DFT results

## amorphous In-Ga-Zn oxide (In:Ga:Zn = 1:4:1), O atom (neighbours Ga at 1.99 Å (which has 4 O), Zn at 2.09 Å (4 O), In at 2.17 Å (5 O), Ga at 2.24 Å (6 O), In at 2.58 Å (5 O); 2.97 Å from the defect) at an O vacancy holding one H (charge 0; as H on metal; the missing O was bonded to 1 In, 1 Ga and 1 Zn; nearest metals In at 1.9 Å, Ga at 1.9 Å, Zn at 2.3 Å, Ga at 3.5 Å and Ga at 3.7 Å)
LAK on r2SCAN geometries results
remark: not checked against measurements; a learned potential made the glass; it may ionize in a larger cell; this form is never the stable one in HSE06
isotropic ¹⁷O hyperfine coupling: -138 MHz
principal ¹⁷O hyperfine value (smallest in size): -127 MHz
principal ¹⁷O hyperfine value (middle in size): -128 MHz
principal ¹⁷O hyperfine value (largest in size): -159 MHz

## MoSi2 (I4/mmm), B migration by the interstitial mechanism, at the highest saddle for diffusion in three dimensions, B next to 4 Si and 2 Mo, host Si displaced off the lattice sites
r²SCAN results
shortest B-Si distance: 1.96 Å
shortest B-Mo distance: 2.19 Å
distance of B from the nearest ideal Si site (a vacated one): 0.59 Å
length of B's hop: 2.41 Å

## monoclinic ZrO2 (P21/c), Si on Zr's site next to Ta on Zr's site, charge 0, spin 1/2, about C1 symmetry, nucleus: O with 3 Zr at 2.07 to 2.17 Å, 2.8 Å from the atom with the most spin
DD-PBE0 on HSE06 geometries results
remark: this charge is never the stable one
isotropic ¹⁷O hyperfine coupling a: -26.8 MHz
axial ¹⁷O hyperfine coupling b (A∥ = a + 2b): -2.69 MHz
quadrupole coupling eQVzz/h of ¹⁷O: -0.88 MHz
net spin on the atom (in its Voronoi cell): 0.034 electrons

## aminated m-HfO2(001) (3.8 μ-NH2 nm⁻², 3.8 μ-OH nm⁻²), F atom (in F2N; bonded to N; F-N 1.44 Å) of reacted NF3 (split into F2N (on N) and F (on Hf)), θ = 0.95 nm⁻²
r2SCAN ΔSCF on r2SCAN+rVV10 geometries results
remark: not checked against measurements; the surface is metastable, as it has a lower form; other products may be lower
initial-state part of the F 1s shift (relative to F bonded to N in gaseous NF3): -1.53 eV

## bare Mo(110), S atom (bonded to 4 Mo of the surface) of adsorbed atomic S, coverage 0.89 per nm²
r2SCAN ΔSCF on r2SCAN+rVV10 geometries results
remark: not checked against measurements
core-level S 2p3/2 binding-energy shift (relative to S bonded to 2 H in gaseous H2S, after adding the adsorbate-free surface's work function): -3.96 eV
initial-state part of the S 2p3/2 shift (relative to S bonded to 2 H in gaseous H2S, after adding the adsorbate-free surface's work function): 0.50 eV
final-state (screening) part of the S 2p3/2 shift (relative to S bonded to 2 H in gaseous H2S, after adding the adsorbate-free surface's work function): -4.46 eV

## short-circuited metal-insulator-metal stack (metal: Pt(111), insulator: wurtzite Al0.67Sc0.33N(0001)), 8 cation planes thick, ordered alloy with zigzag chains of the rarer cation, fcc Pt strained to fit the film, abrupt single-domain model, with Sc in place of all the outermost cations at its top interface
LDA on r2SCAN+rVV10 geometries results
remark: not checked against measurements; a band edge may be pinned at the Fermi level
difference between the polarities in the two interfaces' mean electron barrier (polarized up minus down): 0.28 eV

## β-gallium(III) oxide, gallium-site zinc paired with hydrogen at an interstitial site, charge-state-specific ground-state geometry
DD-r2SCAN results
remark: not checked against measurements
relaxation volume (charge +1, Fermi level at the valence band top): 6.5 Å³
relaxation volume (charge +1, Fermi level at the conduction band bottom): 13.7 Å³

## aluminum antimonide (F-43m, no. 216), knocked-on aluminum atom, single 24.8 eV recoil event, 4 Sb nearest neighbours, 144-atom supercell at 0 K, initial velocity ~3° from [-1-1-1] and 68° from the vector to one of those neighbours, aimed to miss the Sb atom 4.6 Å ahead by 2.3 Å
r²SCAN results
remark: not checked against measurements; may depend on the cell's size, as an interstitial ended nearer an image of its vacancy; run without spin, though a magnetic state lies lower
energy stored in the relaxed damage: 4.77 eV